Calculated properties

r2SCAN ΔSCF on r2SCAN+rVV10 geometries gives a Cl atom (bonded to 3 W of the surface) of the adsorbed product of the step HfCl4 → HfCl3* + Cl* on bare W(110) slab (adsorption density 0.88 nm⁻²) (remark: its lab check passed, but had no case like this; the product may have lower forms) a core-level Cl 2p3/2 binding energy (from the Fermi level, calibrated to one measured line) of 199.61 eV.